Calculated properties

We ran binary-encounter-Bethe (BEB) theory on G0W0 levels//ωB97X-D3(BJ) on gaseous WF2 (name: tungsten difluoride) (remark: not checked against measurements; a ground state's spin is unsure) and found that its electron-impact ionization rate constant (Maxwellian EEDF, Te = 2 eV) is 4.8e-16 m³/s, its electron-impact ionization rate constant (Maxwellian EEDF, Te = 3 eV) is 2.8e-15 m³/s, its electron-impact ionization rate constant (Maxwellian EEDF, Te = 5 eV) is 1.4e-14 m³/s and its electron-impact ionization rate constant (Maxwellian EEDF, Te = 10 eV) is 6e-14 m³/s.

When gaseous AlMe2Ph (name: dimethyl(phenyl)aluminium) is calculated with binary-encounter-Bethe (BEB) theory on G0W0 levels//ωB97X-D3(BJ) (remark: not checked against measurements), the electron-impact ionization rate constant (Maxwellian EEDF, Te = 2 eV) is 8.2e-16 m³/s, the electron-impact ionization rate constant (Maxwellian EEDF, Te = 3 eV) is 6.1e-15 m³/s, the electron-impact ionization rate constant (Maxwellian EEDF, Te = 5 eV) is 3.7e-14 m³/s and the electron-impact ionization rate constant (Maxwellian EEDF, Te = 10 eV) is 1.8e-13 m³/s.

When gaseous ScO(OH) (name: hydroxooxoscandium) is calculated with binary-encounter-Bethe (BEB) theory on G0W0 levels//ωB97X-D3(BJ) (remark: not checked against measurements), the electron-impact ionization rate constant (Maxwellian EEDF, Te = 2 eV) is 3.4e-16 m³/s, the electron-impact ionization rate constant (Maxwellian EEDF, Te = 3 eV) is 2.5e-15 m³/s, the electron-impact ionization rate constant (Maxwellian EEDF, Te = 5 eV) is 1.4e-14 m³/s and the electron-impact ionization rate constant (Maxwellian EEDF, Te = 10 eV) is 6.4e-14 m³/s.

We ran binary-encounter-Bethe (BEB) theory on G0W0 levels//ωB97X-D3(BJ) on gaseous OsCl3 (name: osmium trichloride) (remark: not checked against measurements) and found that its electron-impact ionization rate constant (Maxwellian EEDF, Te = 2 eV) is 4.2e-16 m³/s, its electron-impact ionization rate constant (Maxwellian EEDF, Te = 3 eV) is 3.5e-15 m³/s, its electron-impact ionization rate constant (Maxwellian EEDF, Te = 5 eV) is 2.3e-14 m³/s and its electron-impact ionization rate constant (Maxwellian EEDF, Te = 10 eV) is 1.2e-13 m³/s.